First-principles data

We ran RPBE on rescaled r2SCAN geometries on a free-standing (110) slab, 1.14 nm thick, of cubic NiSi$_2$ (nickel silicide) (Fm$\bar{3}$m) (6 atomic layers) (remark: this method missed its lab check on elements' work functions) and found that its work function is 4.49 eV.
We ran rev-vdW-DF2 on an adlayer of cod on Al/Ir-terminated IrAl(110) (1.02 nm² cell, cod: 1,5-cyclooctadiene) (remark: a forced packing, past saturation) and found that its work function (3.9 per nm²) is 3.53 eV and its mean Bader charge per adsorbate (3.9 per nm²) is -0.24 e.
We ran r2SCAN+rVV10 on a coherent epitaxial Ni film on W(110) (3 monolayers) and found that its work function is 4.57 eV, its shortest distance from the first layer to substrate W is 2.47 Å, its Bader charge per atom of the first layer is -0.26 e, its magnitude of the top layer's Hirshfeld spin moment per atom is 0.90 μB and its top layer's d-band centre relative to the Fermi level is -1.50 eV.
When an adlayer of NiCp on Al/Ni-terminated NiAl(110) (0.94 nm² cell) is calculated with rev-vdW-DF2, the work function (1.1 per nm²) is 4.39 eV, the mean Bader charge per adsorbate (1.1 per nm²) is -0.62 e, the work function (2.1 per nm²) is 4.28 eV, the mean Bader charge per adsorbate (2.1 per nm²) is -0.59 e, the work function (3.2 per nm²) is 4.27 eV and the mean Bader charge per adsorbate (3.2 per nm²) is -0.68 e.
When F adlayer on the Si-terminated C54 TiSi$_2$(111) surface (1.36 nm² cell) is calculated with rev-vdW-DF2 (remark: the surface itself rearranges; may be far too high, as forms that rebuild the surface were set aside), the work function (15.4 per nm²) is 6.30 eV, the mean Bader charge per adsorbate (15.4 per nm²) is -0.84 e, the work function (17.6 per nm²) is 6.25 eV and the mean Bader charge per adsorbate (17.6 per nm²) is -0.82 e.
We ran r2SCAN+rVV10 on bare Cu(111) following chlorine adsorption, 13.7 × 10¹⁴ cm⁻² Cl added (0.66 nm² cell) (remark: a rebuilt layer, which a real surface needn't reach; this method missed its lab check on level shifts) and found that its work function is 6.08 eV and its change in work function from the unmodified surface is 1.14 eV.
We ran RPBE on rescaled r2SCAN geometries on a free-standing (110) slab, 1.09 nm thick, of cubic Ir (Fm$\bar{3}$m) (8 atomic layers, with 9.5 H atoms/nm² adsorbed in an ordered layer on the top face) (remark: this method missed its lab check on elements' work functions) and found that its work function (mean of the top and bottom faces) is 5.06 eV.
When SiH(ads) on W(110) (1.14 nm² cell) is calculated with rev-vdW-DF2, the work function (7.9 per nm²) is 4.48 eV, the mean Bader charge per adsorbate (7.9 per nm²) is -0.17 e, the work function (10.5 per nm²) is 4.22 eV, the mean Bader charge per adsorbate (10.5 per nm²) is -0.13 e, the work function (12.3 per nm²) is 3.92 eV and the mean Bader charge per adsorbate (12.3 per nm²) is -0.13 e.
When an adlayer of Cp on Al-terminated γ-TiAl(110) (1.83 nm² cell) is calculated with rev-vdW-DF2 (remark: the surface itself rearranges; at best metastable in rev-vdW-DF2; a forced packing, past saturation), the work function (5.5 per nm²) is 4.43 eV and the mean Bader charge per adsorbate (5.5 per nm²) is -1.14 e.
When a coherent epitaxial Nb film on Pt(111) (2 monolayers) is calculated with r2SCAN+rVV10 (remark: the slab's magnetism may be an artefact), the work function is 5.08 eV, the shortest distance from the first layer to substrate Pt is 2.75 Å, the Bader charge per atom of the first layer is 0.52 e, the magnitude of the top layer's Hirshfeld spin moment per atom is 0.00 μB and the top layer's d-band centre relative to the Fermi level is 0.86 eV.
When bare Mo(110) following bromine adsorption, 14.3 × 10¹⁴ cm⁻² Br added (0.84 nm² cell) is calculated with rev-vdW-DF2//r2SCAN+rVV10 (remark: a rebuilt layer, which a real surface needn't reach; r2SCAN+rVV10 missed its lab check on level shifts), the work function is 5.68 eV and the change in work function from the unmodified surface is 0.90 eV.
We ran rev-vdW-DF2 on an adlayer of Cp on Rh(211) (1.78 nm² cell) (remark: a forced packing, past saturation) and found that its work function (5.1 per nm²) is 4.27 eV and its mean Bader charge per adsorbate (5.1 per nm²) is -0.25 e.
When a free-standing (111) slab, 1.89 nm thick, of cubic intermetallic Al$_3$Sc (Pm$\bar{3}$m) (8 atomic layers, with 3.5 F atoms/nm² adsorbed in an ordered layer on the top face) is calculated with PBEsol on rescaled r2SCAN geometries (remark: this method missed its lab check on elements' work functions), the work function (mean of the top and bottom faces) is 4.36 eV.
When an adlayer of CoCp on Si-terminated CoSi2(111) (1.49 nm² cell) is calculated with rev-vdW-DF2, the work function (4.7 per nm²) is 4.59 eV and the mean Bader charge per adsorbate (4.7 per nm²) is -0.19 e.
We ran r2SCAN+rVV10 on one Co atom on free-standing graphene with a divacancy whose 4 rim atoms each carry one H (where it lands, in a periodic sheet of 74 atoms) and found that its work function (on the atom's side) is 4.10 eV.
When a free-standing (10$\bar{1}$0) slab, 0.7 nm thick, of hexagonal Ru (P6$_3$/mmc) (6 atomic layers, both faces Ru-terminated and cut 0.78 Å above the next layer, with 8.7 H atoms/nm² adsorbed in an ordered layer on the top face) is calculated with r²SCAN (remark: this method missed its lab check on elements' work functions; magnetic here, unlike the bulk, perhaps spuriously), the work function (mean of the top and bottom faces) is 5.13 eV.
We ran rev-vdW-DF2 on CH$_2$CHCH$_2$-covered Si-terminated IrSi(011) (cell axes b < a < c) (1.57 nm² cell) and found that its work function (3.8 per nm²) is 4.04 eV, its mean Bader charge per adsorbate (3.8 per nm²) is -0.96 e, its work function (5.1 per nm²) is 4.67 eV, its mean Bader charge per adsorbate (5.1 per nm²) is -0.63 e, its work function (6.4 per nm²) is 4.29 eV and its mean Bader charge per adsorbate (6.4 per nm²) is -0.55 e.
We ran r2SCAN+rVV10 on a coherent epitaxial Al film on Pd(100) (2 monolayers) (remark: the slab's magnetism may be an artefact) and found that its work function is 4.66 eV, its shortest distance from the first layer to substrate Pd is 2.55 Å, its Bader charge per atom of the first layer is 1.25 e and its magnitude of the top layer's Hirshfeld spin moment per atom is 0.00 μB.
When a coherent epitaxial Pt film on Ta(110) (1 monolayer) is calculated with r2SCAN+rVV10, the work function is 4.45 eV, the shortest distance from the first layer to substrate Ta is 2.66 Å, the Bader charge per atom of the first layer is -0.62 e, the magnitude of the top layer's Hirshfeld spin moment per atom is 0.00 μB and the top layer's d-band centre relative to the Fermi level is -2.67 eV.
When SiH(ads) on Pt(111) (1.29 nm² cell) is calculated with rev-vdW-DF2, the work function (5.4 per nm²) is 4.73 eV and the mean Bader charge per adsorbate (5.4 per nm²) is 1.34 e.
When a free-standing (0001) slab, 3.02 nm thick, of hexagonal MoP (molybdenum phosphide) (P$\bar{6}$m2) (19 atomic layers, both faces Mo-terminated) is calculated with r²SCAN (remark: this method missed its lab check on elements' work functions), the work function is 4.12 eV.
We ran rev-vdW-DF2 on an adlayer of atomic I on Ru/Si-terminated CsCl-type RuSi(110) (0.97 nm² cell) and found that its work function (7.2 per nm²) is 5.16 eV, its mean Bader charge per adsorbate (7.2 per nm²) is -0.22 e, its work function (8.2 per nm²) is 4.90 eV and its mean Bader charge per adsorbate (8.2 per nm²) is -0.22 e.
When CH$_3$O adsorbed on Si-terminated tetragonal MoSi$_2$(112) (1.24 nm² cell) is calculated with rev-vdW-DF2 (remark: the surface itself rearranges), the work function (6.5 per nm²) is 3.76 eV, the mean Bader charge per adsorbate (6.5 per nm²) is -0.81 e, the work function (7.3 per nm²) is 3.51 eV, the mean Bader charge per adsorbate (7.3 per nm²) is -0.82 e, the work function (9.7 per nm²) is 3.12 eV and the mean Bader charge per adsorbate (9.7 per nm²) is -0.83 e.
When a free-standing 0.5 nm thick (100) film of NbP (I41md) (3 atomic layers) is calculated with PBEsol on rescaled r2SCAN geometries (remark: this method missed its lab check on elements' work functions), the work function is 4.58 eV.
We ran rev-vdW-DF2 on CHC overlayer on HfN(100) with both Hf and N exposed (1.03 nm² cell) (remark: the surface itself rearranges; at best metastable in rev-vdW-DF2; the program warned about an electronic state) and found that its work function (11.7 per nm²) is 3.77 eV and its mean Bader charge per adsorbate (11.7 per nm²) is -0.64 e.
When an isolated [100] wire in vacuum, 0.45 nm in diameter, of cubic Al (Fm$\bar{3}$m) (4 atoms per repeat) is calculated with PBEsol on rescaled r2SCAN geometries (remark: this method missed its lab check on elements' work functions; run without spin, though it may be magnetic), the work function is 4.19 eV.
When an adlayer of chd on Al-terminated RuAl(100) (1.61 nm² cell, chd: 1,3-cyclohexadiene) is calculated with rev-vdW-DF2, the work function (0.6 per nm²) is 3.46 eV, the mean Bader charge per adsorbate (0.6 per nm²) is -1.58 e, the work function (1.2 per nm²) is 3.52 eV, the mean Bader charge per adsorbate (1.2 per nm²) is -1.57 e, the work function (1.9 per nm²) is 3.58 eV and the mean Bader charge per adsorbate (1.9 per nm²) is -1.56 e.
When an adlayer of atomic Si on Si-terminated TiSi(210) (axes b < c < a) (0.97 nm² cell) is calculated with rev-vdW-DF2, the work function (1.0 per nm²) is 4.68 eV, the mean Bader charge per adsorbate (1.0 per nm²) is -0.27 e, the work function (14.4 per nm²) is 4.76 eV, the mean Bader charge per adsorbate (14.4 per nm²) is -0.13 e, the work function (15.4 per nm²) is 4.65 eV and the mean Bader charge per adsorbate (15.4 per nm²) is -0.13 e.
We ran r2SCAN+rVV10 on pseudomorphic V on bare ZrN(100) (1 monolayer) and found that its work function is 3.25 eV, its shortest distance from the first layer to substrate N is 2.02 Å, its Bader charge per atom of the first layer is 0.14 e, its magnitude of the top layer's Hirshfeld spin moment per atom is 2.76 μB and its top layer's d-band centre relative to the Fermi level is 1.23 eV.
When an adlayer of Me-amd on Ni/Si-terminated NiSi(010) (axes b < a < c) (1.16 nm² cell, Me-amd: N,N'-dimethylacetamidinate) is calculated with rev-vdW-DF2, the work function (0.9 per nm²) is 3.56 eV, the mean Bader charge per adsorbate (0.9 per nm²) is -0.88 e, the work function (1.7 per nm²) is 2.64 eV, the mean Bader charge per adsorbate (1.7 per nm²) is -0.94 e, the work function (2.6 per nm²) is 2.42 eV and the mean Bader charge per adsorbate (2.6 per nm²) is -1.31 e.
When a coherent epitaxial W film on Pd(110) (3 monolayers) is calculated with r2SCAN+rVV10 (remark: the program warned about an electronic state; the slab's magnetism may be an artefact), the work function is 4.45 eV, the shortest distance from the first layer to substrate Pd is 2.68 Å, the Bader charge per atom of the first layer is 0.56 e, the magnitude of the top layer's Hirshfeld spin moment per atom is 0.23 μB and the top layer's d-band centre relative to the Fermi level is 0.10 eV.
When pseudomorphic Ir on a WS$_2$ monolayer (3 monolayers) is calculated with r2SCAN+rVV10, the work function is 4.97 eV, the shortest distance from the first layer to substrate S is 2.29 Å, the Bader charge per atom of the first layer is 0.01 e, the magnitude of the top layer's Hirshfeld spin moment per atom is 1.07 μB and the top layer's d-band centre relative to the Fermi level is -1.87 eV.